Calculated properties

Calculations on Sn2Cs2Br3I3 [No. 47] (+1.5% equibiaxial strain in (001), other strain components zero) with LDA (remark: doubtful) yield a strain energy of 2.992 meV atom⁻¹.

With PBEsol, we obtain for ordered Mg0.25Zn0.75S [No. 8] a V/N of 20.1 A^3/atom.

Calculations on MgFBr [No. 194] (-1.2% uniaxial strain parallel to [1-100]) with r2SCAN yield a harmonic mean of the directional hole effective masses of 1.645 m0, a strain energy of 0.079 meV atom⁻¹ and an axial stress under uniaxial loading (tensile positive) of -0.041 GPa.

With PBE+U, we obtain for Ti2CoO4 [No. 227] a magnetic moment per atom of 0.19 μ_B/atom.